DFT results

tetragonal ordered Hf$_{0.5}$Ti$_{0.25}$Zr$_{0.25}$O$_{2}$ (P$\bar{4}$2m) | GGA-PBEsol (remark: doubtful: the cell and its end members may not have kept one structure) | formation energy referenced to the P$\bar{4}$2m phases of Hf$_{3}$ZrO$_{8}$ and Ti$_{3}$ZrO$_{8}$: -30.51 meV atom⁻¹
tetragonal ordered Hf$_{0.25}$Ti$_{0.5}$Zr$_{0.25}$O$_{2}$ (P422) | PW91 (remark: doubtful: it includes the strain energy of another functional's geometry) | formation energy referenced to the P$\bar{4}$2m phases of Hf$_{3}$ZrO$_{8}$ and Ti$_{3}$ZrO$_{8}$: -39.77 meV atom⁻¹